Calculated properties

We ran DFT-PBE on cubic AuRb (Pm3̄m, no. 221) (+2.25% (001) biaxial strain) and found that its ρ is 6.161 g/cm^3, its ⟨dNN⟩ is 3.671 Å, its shortest Au–neighbor distance in the first coordination shell is 3.671 Å, its maximum first-shell Au–neighbour separation r_max is 3.671 Å and its ε⊥ (normal to the (001) plane) is -1.408 %. Experimentally, unstrained AuRb (CsCl type, Pm-3m) has a density of 6.78 g/cm³.
When MnP-type FeP is calculated with DFT-PBE, the ρ is 6.353 g/cm^3, the ⟨dNN⟩ is 2.227 Å, the lattice parameter a is 5.159 Å, the lattice parameter b is 3.048 Å, the unit cell dimension c is 5.771 Å and the average P-site bond length (6 nearest neighbors) is 2.289 Å. Experimentally, it has a density of 6.07 g/cm³ (MnP type, 298 K) and a = 5.79 Å (oP8, on the paper's own axes).
When TiGe (Fm-3m) is calculated with DFT-PBE, the ρ is 5.710 g/cm^3, the ⟨dNN⟩ is 2.597 Å, the lattice parameter a is 5.195 Å and the average Ge-site bond length (6 nearest neighbors) is 2.597 Å. Experiment gives TiGe (orthorhombic, Pmm2) a density of 5.86 g/cm³.
We ran DFT-PBEsol on InLiO (P4/mmm) and found that its ρ is 5.758 g/cm^3, its ⟨dNN⟩ is 2.150 Å, its lattice parameter a is 2.984 Å, its unit cell dimension c is 4.462 Å and its average Li-site bond length (4 nearest neighbors) is 2.110 Å.